DFT results

Mo growth on Mo(110) by thermal ALD, half-cycle A: Mo(PF3)6, half-cycle B: N2H4, doses: 10 Pa for 2 s then 100 Pa for 10 s, with 5 s purges by a mean-field microkinetic model on optB88-vdW//rev-vdW-DF2 (worse than guessing on published processes) (remark: this model missed its lab check; saturation is unsure, as dense layers rebuild the surface; no growth of Mo, with solid MoN favoured; that may be false, as this functional puts deposition too far uphill) → net growth per cycle (GPC) of Mo at 200 °C 0.00 atoms/nm², net growth per cycle (GPC) of Mo at 300 °C 0.00 atoms/nm², net growth per cycle (GPC) of Mo at 400 °C 0.00 atoms/nm²
thermal ALD, film: Mo3Si, starting surface: Mo3Si(110), Si-terminated, pulse sequence: Mo(C6H6)2, SiH3Cl, doses: 10 Pa for 2 s then 100 Pa for 10 s, with 5 s purges by a mean-field microkinetic model on optB88-vdW//rev-vdW-DF2 (worse than guessing on published processes) (remark: this model missed its lab check; the model has no sink for the precursor's carbon, so any that stays limits growth; no growth of Mo3Si, with solid SiC favoured; that may be false, as this functional puts deposition too far uphill) → net growth per cycle (GPC) of Mo at 300 °C 0.00 atoms/nm², net growth per cycle (GPC) of Si at 300 °C 0.00 atoms/nm², net growth per cycle (GPC) of Mo at 400 °C 0.00 atoms/nm², net growth per cycle (GPC) of Si at 400 °C 0.00 atoms/nm²
thermal ALD of MoSi2 on the Si-terminated (112) face of MoSi2 in its tetragonal structure (Mo(CO)6 pulse then Si2H6 pulse), doses: 10 Pa for 2 s then 100 Pa for 10 s, with 5 s purges by a mean-field microkinetic model on RPBE//rev-vdW-DF2 (worse than guessing on published processes) (remark: this model missed its lab check; the model has no sink for the precursor's carbon, so any that stays limits growth; saturation is unsure, as dense layers rebuild the surface; no growth of MoSi2; that may be false, as this functional puts deposition too far uphill) → net growth per cycle (GPC) of Mo at 100 °C 0.00 atoms/nm², net growth per cycle (GPC) of Si at 100 °C 0.00 atoms/nm², net growth per cycle (GPC) of Mo at 200 °C 0.00 atoms/nm², net growth per cycle (GPC) of Si at 200 °C 0.00 atoms/nm², net growth per cycle (GPC) of Mo at 300 °C 0.00 atoms/nm², net growth per cycle (GPC) of Si at 300 °C 0.00 atoms/nm²